Simulation summary

step in which adsorbed N₂H₄ and adsorbed F react to give adsorbed NH₂NH and adsorbed HF on Ir(211) | harmonic transition-state theory on r2SCAN+rVV10//rev-vdW-DF2 (remark: the same calculation in rev-vdW-DF2 missed its lab check on barriers) | common logarithm of the rate constant of the forward reaction in s⁻¹ per site, at 200 °C and unit coverages 9.1 | common logarithm of the rate constant of the forward reaction in s⁻¹ per site, at 300 °C and unit coverages 9.6 | common logarithm of the rate constant of the forward reaction in s⁻¹ per site, at 400 °C and unit coverages 10.0 | lg(k_rev/s⁻¹) at 300 °C, site-normalised, unit coverages 12.0